{"compound": "PdAuAgIn", "space_group": "I-4m2", "method": "PBEsol", "formation energy from the elements [eV per atom]": -0.28}
{"compound": "BaY3Ru", "system": "(001) film, about 13 Å thick (on the ordered crystal's own axes), with La for the outermost Ba", "method": "r2SCAN", "vacuum work function [eV]": 3.09}
{"compound": "Sc6IrCo5", "space_group": "Cmmm, No. 65", "system": "(010) surface plane, 6.6 Å film", "method": "vdW-DF-cx", "remark": "doubtful", "total magnetic moment per atom [μ_B/atom]": 0.05}
{"compound": "Hf2S3Se", "space_group": "Pm, No. 6", "method": "rVV10", "remark": "doubtful: two programs disagree under rVV10", "hole effective mass (harmonic mean over directions) [m_e]": 0.430}